PBE run on Li2TaNbO6 (R-3, No. 148) finished: bulk modulus B = 143 GPa
PET-OMAD-S (machine-learned potential) run on AuCu2Sn (Cmcm, No. 63) finished: bulk modulus B = 107 GPa
PBE run on TiIrO4 (Cmmm, No. 65) finished: bulk modulus B = 247 GPa
PET-OMAD-S (machine-learned potential) run on Mg2SnSiN4 (I-4, No. 82) finished: bulk modulus B = 147 GPa
PBEsol run on TiSiN2O (Cc, No. 9) finished: bulk modulus B = 108 GPa
MACE-MPA-0 (machine-learned potential) run on InAl2GaO6 (R3, No. 146) finished: bulk modulus B = 192 GPa
SevenNet-0 (machine-learned potential) run on Mg3SnGe2Si2N8 (P1, No. 1) finished: bulk modulus B = 130 GPa
SevenNet-0 (machine-learned potential) run on HfTi2C3 (Immm, No. 71) finished: bulk modulus B = 246 GPa
PET-OMAD-S (machine-learned potential) run on VWSi4 (Cmmm, No. 65) finished: bulk modulus B = 196 GPa
PET-MAD-S 1.6 (machine-learned potential) run on WMoCuAl5 (P4/mmm, No. 123) finished: bulk modulus B = 152 GPa
SevenNet-l3i5+D3(BJ) (machine-learned potential) run on Na4Li2CdBr8 (I4/mmm, No. 139) finished: bulk modulus B = 22 GPa
MACE-MPA-0 (machine-learned potential) run on InGaAl6B4As12 (P1, No. 1) finished: bulk modulus B = 72 GPa
PET-OMat-S (machine-learned potential) run on Sn2Pb6Se5S3 (Pm, No. 6) finished: bulk modulus B = 38 GPa
PET-MAD-S 1.6+D3(BJ) (machine-learned potential) run on Bi2Sb2Se3Te3 (C2/m, No. 12) finished: bulk modulus B = 33 GPa
PET-OMAD-S (machine-learned potential) run on Pt2AgCu3 (Amm2, No. 38) finished: bulk modulus B = 174 GPa
PET-OMat-S (machine-learned potential) run on Hg2ZnTe3 (Imm2, No. 44) finished: bulk modulus B = 35 GPa
SevenNet-l3i5+D3(BJ) (machine-learned potential) run on ScTaS6 (Pm, No. 6) finished: bulk modulus B = 46 GPa
MACE-MPA-0+D3(BJ) (machine-learned potential) run on In4AlGa3S4Se4 (Pm, No. 6) finished: bulk modulus B = 28 GPa
PBE run on BaSrZrTiO6 (F-43m, No. 216) finished: bulk modulus B = 158 GPa
PBE run on Mg2CdHgTe4 (Cm, No. 8) finished: bulk modulus B = 34 GPa
MACE-MPA-0 (machine-learned potential) run on Co2IrAl3 (P-3m1, No. 164) finished: bulk modulus B = 205 GPa
PET-OMat-S (machine-learned potential) run on Ni3RuSi8 (Pm-3m) finished: bulk modulus B = 156 GPa
PET-MAD-S 1.6 (machine-learned potential) run on Cu2In2SSe3 (C2, No. 5) finished: bulk modulus B = 60 GPa
PET-OMAD-S (machine-learned potential) run on Na2Cd3Se3S (R3m, No. 160) finished: bulk modulus B = 37 GPa